Calculated properties

crystal	system	method	closest bonding distance of adsorbate In to surface Cu [Å]	closest bonding distance of adsorbate N to surface Cu [Å]	largest-magnitude change in In-N bond length on adsorption (signed) [Å]	largest-magnitude change in Si-N bond length on adsorption (signed) [Å]	largest-magnitude change in In-C bond length on adsorption (signed) [Å]
(bis(trimethylsilyl)amido)diethylindium adsorbed on bare Cu(111)	coverage 0.67 × 10¹⁴ cm⁻², molecular state	r²SCAN+rVV10	2.72	2.12	0.208	0.063	0.060